Within r²SCAN, the Ti-Fe-Hg compound Ti2FeHg [P4/nmm, no. 129] is found to have a formation energy of -0.1 eV/atom.
Gd2O5C [Cmcm, no. 63] was studied in HSE, where its calculated least direct gap equals 5.84 eV.
AlZr2N MAX phase was studied in r²SCAN, where its calculated band gap equals 0.0 eV.
The (110) facet of BiPd2RhTe2 (bismuth palladium rhodium telluride) [Pnma, no. 62] was studied in GGA-PBEsol, where its surface energy equals 0.7 J/m2.
Within r²SCAN+rVV10, Ca4MgSe5 (calcium magnesium selenide) [I4/m, no. 87] is found to have a calculated least direct gap of 3.13 eV.
Within HSE, GaTeBr [P3m1, no. 156] is found to have a calculated least direct gap of 2.53 eV.
Within r²SCAN, InZr5Hf2C6Sb [P3m1, no. 156] is found to have a volume of 15 Å³/atom.
Mo4AgB4Sb [I-42m] was studied in GGA-PBEsol, where its bulk modulus equals 193 GPa.
The (21-30) facet of IrSb (iridium antimonide) [P6_3/mmc, no. 194] was studied in r²SCAN, where its work function equals 4.9 eV.
Within r²SCAN+rVV10, Al9O (aluminum oxide) [P3m1, no. 156] is found to have a bulk modulus of 100 GPa.
Within r²SCAN+rVV10, the Rb-Au compound RbAu [F-43m, no. 216] is found to have a formation energy of 0.1 eV/atom.
Within r²SCAN+rVV10, CsKSi2 [I41/acd] is found to have a shear modulus of 10 GPa and a Young's modulus of 25 GPa.